Simulation summary

With r2SCAN, we obtain for Nb5Ni4P4 (I4/m) a mean atomic volume of 13.3 A^3/atom.
Calculations on calcium yttrium aluminate (I4mm) with r2SCAN yield a mean atomic volume of 11.2 A^3/atom.
Calculations on an InTi4N3(10-10) slab (P63/mmc) with r2SCAN yield a γ_surf of 1.84 J/m2.
Calculations on a DyZnGa(11-24) slab (P63/mmc) with r2SCAN yield an E_vac − EF of 3.74 eV.